compound	space group	case	method	remark	total rhenium spin population [electrons]	total silicon spin population [electrons]
diamond cubic Si	Fd-3m	interstitial Re, charge -1, spin 1, about Td symmetry	DD-PBE0 on HSE06 geometries	sensitive to the k-mesh	0.45	1.55